Calculated properties

a-SiO₂ surface at a coverage of 4.1 OH/nm², band of the O-H stretch of hydrogen-bonded OH bonded to Si (the lower in wavenumber of 2 such; one mode per cell) at the reacting site before the step (O)2Hf(NEtMe)2* + H2O → (O)2Hf(NEtMe)(OH)* + HNEtMe (earlier: Hf(NEtMe)4 binds at O-H and loses NEtMe as HNEtMe, then the grafted group loses NEtMe as HNEtMe to another O-H), 1.5 nm² surface cell by r2SCAN+rVV10 (remark: one small patch, and a learned potential made the glass) -> average interatomic distance in the bonds that stretch 0.977 Å, longitudinal interatomic force constant (Cartesian IFC) of the bond 42.3 eV/Å², d(H···O) 1.79 Å
otherwise H-saturated Si(110) surface, band of the antisymmetric Ge-H stretch of GeH3 bonded to Si (one mode per cell) at the reacting site after the step Ge2H6(g) → GeH3* + GeH3* (at two bonded surface atoms (bare Si and bare Ge)), 1.3 nm² surface cell by rev-vdW-DF2 (remark: the product may have lower forms) -> average interatomic distance in the bonds that stretch 1.545 Å